First-principles data

crystal, method, remark, result
a single Pt adatom at a B step (with a triangular microfacet) of Hf(0001), transition-state theory on r2SCAN+rVV10 with PBEsol's prefactor, this method missed its lab check on barriers; the slab's magnetism may be an artefact, hopping rate per path for step descent at 25 °C 1.4e-14 s⁻¹; hopping rate per path for step descent at 100 °C 2.5e-09 s⁻¹; hopping rate per path for step descent at 250 °C 0.0026 s⁻¹; hopping rate per path for step descent at 400 °C 5.5 s⁻¹
"single Au atom adsorbed at an A-type, square-microfaceted step of Rh(111)", transition-state theory on RPBE with PBEsol's prefactor, the same calculation in r2SCAN+rVV10 missed its lab check on barriers, hopping rate per path for step descent at 25 °C 1.8e+09 s⁻¹; hopping rate per path for step descent at 100 °C 6.6e+09 s⁻¹; hopping rate per path for step descent at 250 °C 2.9e+10 s⁻¹
a single Fe adatom at a B step (with a triangular microfacet) of Ir(111), transition-state theory on PBEsol with r2SCAN+rVV10's prefactor, the same calculation in r2SCAN+rVV10 missed its lab check on barriers, hopping rate per path for step descent at 25 °C 70000 s⁻¹; hopping rate per path for step descent at 100 °C 2.3e+06 s⁻¹; hopping rate per path for step descent at 250 °C 1.3e+08 s⁻¹; hopping rate per path for step descent at 400 °C 1.2e+09 s⁻¹
a single Al adatom at an A step (with a square microfacet) of Os(0001), transition-state theory on PBEsol with r2SCAN+rVV10's prefactor, "the same calculation in r2SCAN+rVV10 missed its lab check on barriers; only a scale, as the barrier is under 3 kT", hopping rate per path for step descent at 400 °C 2.4e+11 s⁻¹
a single Sn adatom at a close-packed step of Nb(110), transition-state theory on RPBE with PBEsol's prefactor, the same calculation in r2SCAN+rVV10 missed its lab check on barriers; the slab's magnetism may be an artefact, hopping rate per path for step descent at 25 °C 0.015 s⁻¹; hopping rate per path for step descent at 100 °C 10 s⁻¹; hopping rate per path for step descent at 250 °C 18000 s⁻¹; hopping rate per path for step descent at 400 °C 1.1e+06 s⁻¹
"single Ti atom adsorbed at an A-type, square-microfaceted step of Pd(111)", transition-state theory on RPBE with PBEsol's prefactor, "the same calculation in r2SCAN+rVV10 missed its lab check on barriers; the adatom is metastable, as it's lower once it enters or rearranges the surface; the program warned about an electronic state; the slab's magnetism may be an artefact", hopping rate per path for step descent at 25 °C 8.3e-08 s⁻¹; hopping rate per path for step descent at 100 °C 0.00073 s⁻¹; hopping rate per path for step descent at 250 °C 23 s⁻¹; hopping rate per path for step descent at 400 °C 7100 s⁻¹
stepped Al(100) surface with a single Ag adatom at a close-packed step, transition-state theory on RPBE with r2SCAN+rVV10's prefactor, the same calculation in r2SCAN+rVV10 missed its lab check on barriers, hopping rate per path for step descent at 25 °C 15000 s⁻¹; hopping rate per path for step descent at 100 °C 710000 s⁻¹; hopping rate per path for step descent at 250 °C 5.7e+07 s⁻¹; hopping rate per path for step descent at 400 °C 6.4e+08 s⁻¹
stepped Ag(100) surface with a single Al adatom at a close-packed step, transition-state theory on RPBE with r2SCAN+rVV10's prefactor, the same calculation in r2SCAN+rVV10 missed its lab check on barriers, hopping rate per path for step descent at 25 °C 9.2 s⁻¹; hopping rate per path for step descent at 100 °C 2200 s⁻¹; hopping rate per path for step descent at 250 °C 1.2e+06 s⁻¹; hopping rate per path for step descent at 400 °C 3.7e+07 s⁻¹